H3Si-GeH3 bond activation by insertion of GeH2 was studied in CCSD(T) (PySCF, basis: cc-pV(T+d)Z), where its insertion barrier equals 18.36 kJ/mol.
Ga for Si in plane 3 (site 1, with 4 Si as neighbours) at a contact of amorphous Ti0.50Si0.50 on Si, sample 2 was studied in HSE06 + spin-orbit coupling, where its segregation energy from the bulk equals -1.31 eV and its shift of the electron barrier equals 0.256 eV.